| Compound | Case | Functional | Remark | Energy relative to the mean of the two neighbouring charge states (positive if this form is never stable) [eV] |
|---|---|---|---|---|
| amorphous InGaZnO4 | O vacancy holding one H (charge 0; as H on metal; the missing O was bonded to 3 In and 1 Ga; nearest metals Ga at 1.7 Å, In at 2.0 Å, In at 2.3 Å, In at 2.5 Å and Ga at 3.4 Å) | HSE06 | not checked against measurements; a learned potential made the glass | 1.23 |